First-principles data

| Compound | Space group | Method | Result |
|---|---|---|---|
| SrTh2Se5 | P2_1/c | r2SCAN+rVV10 | distance to the convex hull 0.0 meV atom⁻¹; cohesive energy 5.67 eV per atom; ρ 7.23 g/cm^3; formation enthalpy with spin-orbit coupling -2.148 eV per atom |
| HfTiIrCu | F-43m | r2SCAN meta-GGA | reflectivity at 450 nm 29 %; reflectivity at 550 nm 36 %; reflectivity at 633 nm 57 %; reflectivity at 650 nm 57 % |
| ordered KI0.75Cl0.25 | Cmmm | r2SCAN+rVV10 shifted to the HSE06 gap | energy at which direct absorption first reaches 1 per micrometre 4.98 eV; calculated absorption onset relative to the band gap 0.12 eV; energy at which direct absorption first reaches 10 per micrometre 6.11 eV; direct contribution to the absorption coefficient at 589 nm 0.00 per μm; ideal PCE at 0.5 μm absorber thickness (direct transitions only) 0.0 % |
| Li3VO4·8H2O | Pc | r2SCAN+rVV10 | V 3d orbital occupancy per atom 2.9; occupied V 3d band centre relative to the VBM -2.28 eV; O 2p orbital occupancy per atom 5.0; occupied O 2p band centre relative to the VBM -2.72 eV; H 1s orbital occupancy per atom 0.4; occupied H 1s band centre relative to the VBM -6.34 eV |